Simulation summary

1. CuZn2AlTe4 in Ama2: optB86b-vdW (remark: doubtful: it includes the strain energy of another functional's geometry) energy relative to the I-42m order 12.11 meV/atom
2. Li2HgSiSe4 in C2: r²SCAN energy relative to the I-42m order 0.700 meV/atom
3. Au2CdGeTe4 in Pmm2: HSE (remark: doubtful: it includes the strain energy of another functional's geometry) energy relative to the I-42m order 31.68 meV/atom
4. NaZn2AlSe4 in Aem2: HSE (remark: doubtful: it includes the strain energy of another functional's geometry) energy relative to the I-42m order 23.88 meV/atom